Simulation summary

[GGA-PBEsol] GaScO₃ (#194), (112̄0) plane strained biaxially by +2.4%: mean atomic volume = 11.2 Å³ per atom